An O atom (bonded to 1 Ga and 2 Zn; 3.47 Å from the defect) at an O vacancy holding two H (charge +2; as one H on metal and a hydroxyl; the missing O was bonded to 1 Ga and 3 Zn; nearest metals Zn at 1.8 Å, Zn at 1.9 Å, Zn at 2.7 Å, Ga at 3.1 Å and In at 3.4 Å) in amorphous form of InGaZnO4 was studied in r2SCAN (remark: not checked against measurements; a learned potential made the glass; without the cell's charged background, about 0.2 eV higher per unit of positive charge; with the core hole its sign may differ), where its initial-state ΔBE(O 1s) vs. the O mean in the defect-free film equals -0.34 eV and its initial-state chemical shift of the O 1s XPS binding energy from the same atom's defect-free value equals 0.20 eV.